Calculated properties

When SrPtSbAs (Amm2) is calculated with PET-OMat-S (machine-learned potential), the formation enthalpy is -0.76 eV/atom.
We ran hybrid DFT (HSE06) on HOSeY(0 1 0) (P2<sub>1</sub>/m, No. 11) (9.9 Å slab) and found that its ionization potential is 5.41 eV.
We ran rVV10 on Ga on the Zn site in CZn (P6<sub>3</sub>/mmc, No. 194) (Ga doping level: 6.25%) and found that its D(E) averaged from about 0.4 eV below to about 0.4 eV above E<sub>F</sub> is 0.162 states/eV per atom.
When V2Al3 (C2/m) is calculated with PET-OMAD-S (machine-learned potential), the incompressibility is 128 GPa.
We ran r2SCAN+rVV10 on VHf2Se4S2 (C2/m) and found that its volumetric mass density is 6.373 g/cm3, its mean NN distance is 2.504 Å, its unit cell dimension a is 6.239 Å, its cell parameter along the b axis is 10.88 Å, its lattice parameter c is 6.048 Å and its lattice angle β of the conventional cell is 91.18 deg.
When BiO<sub>6</sub>Pb<sub>2</sub>Ru(0 0 1) (P2<sub>1</sub>/c, No. 14) (12.5 Å slab) is calculated with r2SCAN+rVV10 (remark: not the ground state), the electron affinity is 4.21 eV.
When GeY(0 0 1) (I4<sub>1</sub>/amd, No. 141) (16.0 Å slab) is calculated with DFT (LDA), the work function Φ is 3.00 eV.
We ran r2SCAN+rVV10 on a neutral Br-site vacancy in RuBr<sub>3</sub> (ruthenium(III) bromide) (P6<sub>3</sub>/mcm, No. 193) (calculated in a cell of 24 atoms) and found that its avg. 1NN radial relaxation around the defect (+ outward, − inward) is 0.092 Å and its maximum change in position of a host atom is 0.172 Å.
When Pt on the Ag site in AgPd<sub>4</sub>Zn<sub>5</sub> (P4/mmm, No. 123) (1/4 substitution) is calculated with DFT (r2SCAN) (remark: doubtful: it includes the strain energy of another functional's geometry), the energy of substitution is -1.27 eV.
When a neutral Sn-site vacancy (site 2 of 2) in BaO<sub>3</sub>Sn<sub>2</sub> (Pca2<sub>1</sub>, No. 29) (24-atom cell, μ<sub>i</sub> = μ<sub>i</sub>(pure element)) is calculated with hybrid DFT (HSE06) (remark: doubtful: it includes the strain energy of another functional's geometry), the energy of formation is 2.07 eV.
We ran MACE-MPA-0 (machine-learned potential) on Au<sub>2</sub>In<sub>3</sub>P<sub>5</sub> (C2/m, No. 12) and found that its mean atomic volume is 19.8 Å³ per atom.
We ran DFT (LDA) on Cl on the C site (site 1 of 2) in AlC<sub>3</sub>Ta<sub>4</sub> (P6<sub>3</sub>/mmc, No. 194) (Cl doping level: 4.17%) and found that its D(E) averaged from about 0.4 eV below to about 0.4 eV above E<sub>F</sub> is 0.324 states/eV per atom.
When a neutral Ni-site vacancy (site 2 of 3) in As<sub>3</sub>Ca<sub>2</sub>MnNi<sub>4</sub> (P-4m2, No. 115) (30-atom cell, μ<sub>i</sub> = μ<sub>i</sub>(pure element)) is calculated with r2SCAN+rVV10 (remark: not the ground state; doubtful: it includes the strain energy of another functional's geometry), the energy of formation is 0.63 eV.
We ran DFT (PBEsol) on the (11-20) surface of PtAuAg2 (P-6m2) (5.6 Å film) and found that its D(E) averaged from about 0.2 eV below to about 0.2 eV above E<sub>F</sub> is 0.525 states/eV per atom.
When Mn<sub>5</sub>NbV<sub>4</sub> (P4/mmm, No. 123) is calculated with DFT (PBEsol), the D(E) averaged from about 0.2 eV below to about 0.2 eV above E<sub>F</sub> is 0.417 states/eV per atom.
When Ba<sub>3</sub>CaSr<sub>2</sub> (Cmmm, No. 65) is calculated with optB88-vdW, the D(E) averaged from about 0.2 eV below to about 0.2 eV above E<sub>F</sub> is 1.354 states/eV per atom.
We ran r2SCAN+rVV10 on Sb on the Te site (site 2 of 2) in ordered HgS<sub>0.25</sub>Te<sub>0.75</sub> (P-4m2, No. 115) (Sb doping level: 16.7%) and found that its theoretical HOMO-LUMO energy gap ΔE<sub>HL</sub> is 0.000 eV.
We ran DFT (r2SCAN) on TiW2NbSe8 (P-6m2) (remark: doubtful: it includes the strain energy of another functional's geometry) and found that its formation enthalpy is -0.82 eV/atom.
When GeO<sub>10</sub>Sc<sub>4</sub>Si (I-4m2, No. 119) is calculated with DFT (r2SCAN), the incompressibility is 170 GPa.
When Sn on the As site in chalcopyrite magnesium silicon arsenide (I-42d, No. 122) (Sn doping level: 3.12%) is calculated with DFT (PBEsol), the total magnetization of the cell is 1 Bohr magnetons and the max. atomic spin moment m<sub>s</sub> is 0.174 Bohr magnetons.
We ran PET-OMat-S (machine-learned potential) on Ga3B5In4P8As4 (C2) and found that its Voigt–Reuss–Hill shear modulus is 48.67 GPa, its aggregate Young's modulus Y (VRH) is 122.8 GPa, its maximum zone-centre phonon frequency ω<sub>max</sub> of the modelled cell is 626.4 1/cm, its formation energy referenced to the Pmm2 phases of Ga<sub>2</sub>InP<sub>2</sub>As and B<sub>2</sub>InP<sub>2</sub>As is 45.12 meV/atom, its Poisson's ratio (Voigt–Reuss–Hill average) is 0.261 and its H<sub>V</sub> (empirical estimate) is 7.350 GPa.
We ran hybrid DFT (HSE06) on a neutral Sb vacancy (site 2 of 4) in In5GaAs2Sb4 (P1) (36-atom cell, from the pure elements) (remark: doubtful: it includes the strain energy of another functional's geometry) and found that its energy of formation is 2.60 eV.
We ran WC on the (0001) surface of ZrTi6Ge4 (R-3m) (14.0 Å film) and found that its work function Φ is 4.45 eV.
When Hf2Ti2Se5Te3 (Pm) is calculated with SevenNet-l3i5 (machine-learned potential) (remark: doubtful: it includes the strain energy of another functional's geometry), the formation enthalpy is -1.05 eV/atom.